- BaSr2Sc2O6 in I4/mmm, No. 139, (101) face, 4.0 Å film: DFT (PBEsol) E_vac − E_VBM 4.6 eV
- Rb2NaMnH6 in P-3m1, No. 164, (11-20) face, 5.9 Å film: DFT (r2SCAN) E_vac − E_VBM 1.9 eV
- AgAsO3 in R-3, (10-11) surface, 12.4 Å film: hybrid DFT (HSE06) E_vac − E_VBM 7.5 eV
- lead dioxide in Pnnm, No. 58, (100) face, 12.5 Å film: hybrid DFT (HSE06) E_vac − E_VBM 8.5 eV
- RbCl2F in P4/mmm, (110) surface, 14.0 Å film: EV93 E_vac − E_VBM 5.9 eV
- Cu2ZnSnSeTe3 in Cm, No. 8, (010) face, 12.7 Å film: DFT (r2SCAN) E_vac − E_VBM 4.9 eV
- Ga3Al2N2P3 in Cm, No. 8, (010) face, 5.3 Å film: DFT (PBEsol) E_vac − E_VBM 5.4 eV
- Rb2NbO3F, film with its surfaces parallel to the (100) planes, about 10 Å thick, with K for the outermost Rb: optB88-vdW E_vac − E_VBM 4.4 eV
- InGa4P2Sb3 in R3m, No. 160, (11-20) face, 6.3 Å film: hybrid DFT (HSE06) E_vac − E_VBM 5.2 eV
- zinc aluminum selenide in I-42m, No. 121, (101) face, 4.9 Å film: DFT-LDA E_vac − E_VBM 6.3 eV
- LaTaN2O in P2_1/m, No. 11, (010) face, 3.9 Å film: r²SCAN+D3(BJ)-ATM E_vac − E_VBM 4.4 eV
- MgZnTe2, (110) film, about 11 Å thick, with S for the outermost Te: GAM E_vac − E_VBM 5.1 eV
- BeCdSSe in P3m1, No. 156, (11-20) face, 13.3 Å film: mTASK E_vac − E_VBM 5.3 eV
- SnTeS4 in C2/m, sheet, 3 layers: HSE06+D3 E_vac − E_VBM 6.2 eV
- BaAgBi in P-6m2, (11-20) surface, 4.9 Å film: hybrid DFT (HSE06) E_vac − E_VBM 3.3 eV
- LiCN4H2O, substitutional B impurity at the C site in a sheet, 1 in 4: r²SCAN+D4 E_vac − E_VBM 5.1 eV
- PbZnTe2 in P3m1, No. 156, freestanding sheet, 1 layer: r²SCAN+D3(BJ) (remark: doubtful) E_vac − E_VBM 5.8 eV
- BaCa2P2 in P-3m1, No. 164, (10-11) face, 14.5 Å film: DFT (r2SCAN) E_vac − E_VBM 3.3 eV
- Ba2SnTe3 in P-3m1, (11-20) surface, 7.1 Å film: DFT-LDA E_vac − E_VBM 3.6 eV
- In2AlP3 in Cmc2_1, No. 36, (010) face, 10.5 Å film: DFT (PBEsol) E_vac − E_VBM 5.1 eV
- K2AgAuS2 in C2/m, (010) surface, 12.6 Å film: HISS E_vac − E_VBM 5.5 eV
- MgAuBiTe3 in P2_1/m, No. 11, (110) face, 7.8 Å film: DFT (PBEsol) E_vac − E_VBM 4.9 eV
- hexagonal lanthanum bromide, (0001) face, 11.1 Å film: r²SCAN+D4 E_vac − E_VBM 6.8 eV
- germanium nitride, film with its surfaces parallel to the (0001) planes, about 8 Å thick, with P for the outermost N: MS2 E_vac − E_VBM 5.9 eV